Hf6 In2 Pt1 (space group P-62m, hexagonal), neutral interstitial B (B_i), calculated in a cell of 27 atoms
functional: vdW-DF3-opt1
density of electronic states g(E) within roughly 0.4 eV on either side of the Fermi level: 0.862 states/eV per atom

La2Pt4Ga3Si (space group P-4m2), neutral La-on-Ga antisite (4-fold site), 30-atom cell
functional: HSE06 hybrid DFT
density of electronic states g(E) within roughly 0.4 eV on either side of the Fermi level: 0.446 states/eV per atom

Fe1 Os1 Sn1 Zr1 (space group P-43m, cubic)
functional: DFT (PBEsol)
density of electronic states g(E) within roughly 0.4 eV on either side of the Fermi level: 0.370 states/eV per atom

Ir1 Sn1 (space group P-3m1, trigonal), Lu on the Ir site (Lu_Ir), 1/18 substitution
functional: DFT (PBEsol)
density of electronic states g(E) within roughly 0.4 eV on either side of the Fermi level: 0.444 states/eV per atom

Sc4CoPd2Zn (space group R-3m), neutral Co vacancy, 32-atom cell
functional: AM05
density of electronic states g(E) within roughly 0.4 eV on either side of the Fermi level: 0.758 states/eV per atom

Pt2 Se8 Sn1 Ta1 (space group Pm, monoclinic), neutral Ta self-interstitial (Ta_i), calculated in a cell of 24 atoms
functional: rev-vdW-DF2
density of electronic states g(E) within roughly 0.4 eV on either side of the Fermi level: 0.372 states/eV per atom

Ca5As3 (space group P63/mcm)
functional: DFT (PBEsol)
density of electronic states g(E) within roughly 0.4 eV on either side of the Fermi level: 0.266 states/eV per atom

Ca2TaPt3Ge4 (space group P-4m2), neutral Pt vacancy (8-fold site), 30-atom cell
functional: r2SCAN+SOC
density of electronic states g(E) within roughly 0.4 eV on either side of the Fermi level: 0.407 states/eV per atom

Au1 Ca1 Cu1 La1 (space group F-43m, cubic), neutral Au-on-La antisite (Au_La), calculated in a cell of 32 atoms
functional: r2SCAN+SOC
density of electronic states g(E) within roughly 0.4 eV on either side of the Fermi level: 0.630 states/eV per atom

Y6In2CO (space group Fm-3m), neutral In interstitial, 30-atom cell
functional: MS1
density of electronic states g(E) within roughly 0.4 eV on either side of the Fermi level: 0.476 states/eV per atom

Ca1 Hf1 Ir1 (space group P4/nmm, tetragonal)
functional: HSE06 hybrid DFT
density of electronic states g(E) within roughly 0.4 eV on either side of the Fermi level: 0.762 states/eV per atom

Au9In3BiSb2 (space group R3)
functional: WC
density of electronic states g(E) within roughly 0.4 eV on either side of the Fermi level: 0.325 states/eV per atom

Au2 Ba1 La1 Zn2 (space group P-3m1, trigonal), Al on the Zn site (Al_Zn), 1/8 substitution
functional: AM05
density of electronic states g(E) within roughly 0.4 eV on either side of the Fermi level: 0.708 states/eV per atom

Ba1 Cu1 Mg1 (space group P4/nmm, tetragonal), neutral Cu-site vacancy (V_Cu), calculated in a cell of 24 atoms
functional: DFT (PBEsol)
density of electronic states g(E) within roughly 0.4 eV on either side of the Fermi level: 0.756 states/eV per atom

Cu5 Rh4 (space group I4/mmm, tetragonal)
functional: HSE03
density of electronic states g(E) within roughly 0.4 eV on either side of the Fermi level: 0.769 states/eV per atom

Rh1 Si1 V6 (space group Pm-3, cubic)
functional: r2SCAN+SOC
density of electronic states g(E) within roughly 0.4 eV on either side of the Fermi level: 1.056 states/eV per atom

InCoSb (space group F-43m)
functional: r2SCAN+rVV10
density of electronic states g(E) within roughly 0.4 eV on either side of the Fermi level: 0.653 states/eV per atom

Ru4 Sn4 Sr3 (space group I-42m, tetragonal)
functional: r2SCAN meta-GGA
density of electronic states g(E) within roughly 0.4 eV on either side of the Fermi level: 0.651 states/eV per atom

BaRh6Si4 (space group P-6m2)
functional: HSE06 hybrid DFT
density of electronic states g(E) within roughly 0.4 eV on either side of the Fermi level: 0.253 states/eV per atom

Ag1 C3 Ti4 (space group P6_3/mmc, hexagonal), Cu on the Ag site (Cu_Ag), 25% Cu doping
functional: HSE06 hybrid DFT
density of electronic states g(E) within roughly 0.4 eV on either side of the Fermi level: 0.331 states/eV per atom

Ag1 Cu2 Sc4 Zn1 (space group R-3m, rhombohedral), Pt on the Cu site (Pt_Cu), 1/8 substitution
functional: r2SCAN+SOC
density of electronic states g(E) within roughly 0.4 eV on either side of the Fermi level: 0.730 states/eV per atom

hcp Ru, (0001) biaxial strain, ε∥ = +1.6%
functional: vdW-DF-cx
density of electronic states g(E) within roughly 0.4 eV on either side of the Fermi level: 0.827 states/eV per atom

Ba1 Ir1 O6 Sc1 (space group P312, trigonal)
functional: AM05
density of electronic states g(E) within roughly 0.4 eV on either side of the Fermi level: 0.544 states/eV per atom
spin polarisation near the Fermi level: 38.90 %
maximum site-projected spin moment: 0.982 μB

GdIrIn (space group P31m), Rh substituting for Ir (next to 6 Gd and 3 In), 1 in 9
functional: HSE06 hybrid DFT
density of electronic states g(E) within roughly 0.4 eV on either side of the Fermi level: 0.520 states/eV per atom
spin polarisation near the Fermi level: 10.14 %
total spin moment per cell: 64.71 μB
maximum site-projected spin moment: 7.132 μB

Ca2Pd3Ag (space group R-3m)
functional: BLYP
density of electronic states g(E) within roughly 0.4 eV on either side of the Fermi level: 0.393 states/eV per atom

TaWMo4P6 (space group P1), neutral P-on-Mo antisite (site 3 of 4), 36-atom cell
functional: DFT (PBEsol)
density of electronic states g(E) within roughly 0.4 eV on either side of the Fermi level: 0.423 states/eV per atom

BaInP (space group Pnma), Se substituting for P, 1 in 8
functional: r2SCAN meta-GGA
density of electronic states g(E) within roughly 0.4 eV on either side of the Fermi level: 0.256 states/eV per atom

HfZrBiSb (space group P-3m1), Sn substituting for Sb (next to 6 Zr), 1 in 8
functional: BEEF-vdW
density of electronic states g(E) within roughly 0.4 eV on either side of the Fermi level: 0.447 states/eV per atom

Nb2 Se5 Te3 W2 (space group P1, triclinic), P on the Te site (P_Te) (site 3 of 3), 1/6 substitution
functional: r2SCAN+D3(BJ)
density of electronic states g(E) within roughly 0.4 eV on either side of the Fermi level: 0.474 states/eV per atom

Fe2 Nb1 V5 (space group I4/mmm, tetragonal)
functional: r2SCAN meta-GGA
density of electronic states g(E) within roughly 0.4 eV on either side of the Fermi level: 0.718 states/eV per atom

Au2 Ni1 Zn3 (space group P4/mmm, tetragonal)
functional: SG4
density of electronic states g(E) within roughly 0.4 eV on either side of the Fermi level: 0.354 states/eV per atom

CoAgCu6 (space group P4/mmm), Ni substituting for Co, 1 in 4
functional: r2SCAN meta-GGA
density of electronic states g(E) within roughly 0.4 eV on either side of the Fermi level: 0.339 states/eV per atom
spin polarisation near the Fermi level: -15.03 %
total spin moment per cell: 4.823 μB
maximum site-projected spin moment: 1.788 μB